Formula & Case & Functional & Remark & Isotropic HFCC of ²⁹Si [MHz] & b(²⁹Si) (A∥ = a + 2b) [MHz] \\
\hline
diamond cubic silicon & Mn interstitial defect neighboring B on a lattice site, charge +1, spin 5/2, about C3v symmetry, nucleus: Si with 4 Si at 2.35 to 2.36 Å, 4.64 Å from the atom with the most spin, mean of 3 alike & r²SCAN on HSE06 geometries & the isotropic part lacks core polarization & -2.09 & -0.30 \\